First-principles data

We ran RPBE//r2SCAN+rVV10 on the etch step (*O)2SiF2 + F(g) → (*O)SiF3 + *O• (F• breaking the Si-O back bond, from the Si side) on amorphous SiO2 surface with an F coverage of 4.1 nm⁻² (initial Si site coordination: 2 F at 1.56/1.58 Å + 2 O at 1.60/1.61 Å, A_cell = 1.45 nm²) (remark: r2SCAN+rVV10 missed its lab check on barriers; one patch of a glass that a learned potential made; one site of one small amorphous model; semilocal DFT tends to lower or remove radicals' barriers; the saddle covers only a later part of the step; the saddle covers only part of the step; the surface is metastable, as it has a lower form) and found that its backward reaction barrier is 0.39 eV.
We ran HISS on a Si dangling bond (backed by three O) near the interface of SiO2 on Si(001) (model 2) (2.6 Å into the amorphous SiO2 from interface 1, total charge 0, reaction: Si-H + H2O → Si-OH + H2) (remark: one path at one site in one model; the products have a lower arrangement; not checked against measurements) and found that its activation energy for the reverse reaction, Ea,r is 2.71 eV and its EFS − EIS is -0.77 eV.